amorphous indium gallium zinc oxide with an atomic ratio of In:Ga:Zn = 1:2:1, O atom (bonded to 2 Ga and 2 Zn; 2.53 Å from the defect) at interstitial H (charge +1; as a hydroxyl; nearest metals Ga at 2.4 Å, Ga at 2.4 Å, Zn at 2.6 Å, Zn at 2.7 Å and In at 2.8 Å)
functional: HSE06 on r²SCAN geometries
remark: such values missed their lab check; a learned potential made the glass; the sign means little, as η is near 1
electric quadrupole coupling constant C_Q of the O-17 nucleus: 1.40 MHz

a-In-Zn-O (cation ratio In:Zn = 5:1), O atom (bonded to 4 In; 3.84 Å from the defect) at an O vacancy (charge +2; the missing O was bonded to 4 In; nearest metals In at 2.3 Å, In at 2.7 Å, In at 2.7 Å, In at 2.9 Å and In at 3.5 Å)
functional: DFT-r2SCAN
remark: such values missed their lab check; a learned potential made the glass; includes a lasting rearrangement of the glass
electric quadrupole coupling constant C_Q of the O-17 nucleus: 0.66 MHz
asymmetry ηQ of the quadrupole coupling tensor: 0.40

amorphous Ga-Zn oxide (Ga:Zn = 1:2), O atom (bonded to 2 Ga and 2 Zn; 1.85 Å from the defect) at an O vacancy holding one H (charge -1; as H on metal; the missing O was bonded to 3 Ga; nearest metals Ga at 1.5 Å, Ga at 1.9 Å, Ga at 2.0 Å, Zn at 2.5 Å and Zn at 3.4 Å)
functional: DFT-r2SCAN
remark: such values missed their lab check; a learned potential made the glass; it may ionize in a larger cell; metals trap two of the electrons, and in HSE06 such forms are almost never as stable as charge +1
electric quadrupole coupling constant C_Q of the O-17 nucleus: 2.67 MHz
asymmetry ηQ of the quadrupole coupling tensor: 0.88

amorphous indium gallium zinc oxide with an atomic ratio of In:Ga:Zn = 5:1:3, O atom (bonded to 1 In, 1 Ga and 1 Zn; 2.99 Å from the defect) at interstitial H (charge -1; as a hydroxyl; nearest metals Zn at 2.6 Å, In at 2.6 Å, Ga at 2.6 Å, Zn at 2.6 Å and Ga at 2.7 Å)
functional: HSE06 on r²SCAN geometries
remark: such values missed their lab check; a learned potential made the glass; it may ionize in a larger cell; metals trap two of the electrons, and in HSE06 such forms are almost never as stable as charge +1; includes a lasting rearrangement of the glass
electric quadrupole coupling constant C_Q of the O-17 nucleus: 5.33 MHz